DFT results

[r2SCAN+rVV10] bare (10-10) face of hexagonal wurtzite ZnO, ligand transfer O* + Htfac → O-H* + tfac* (tfac = trifluoroacetylacetonate), which hands tfac to a top Zn atom (originally bonded to 3 O), cell area 1.34 nm² (remark: the saddle covers only a later part of the step; the saddle may be that of another motion): r(O-Zn) at the TS, bond formed = 3.26 Å, r(H-O) at the TS, bond formed = 0.99 Å, hydrogen-oxygen distance in the transition-state geometry, for the bond that breaks = 2.32 Å, lower bound on the imaginary frequency of the transition state = 38 1/cm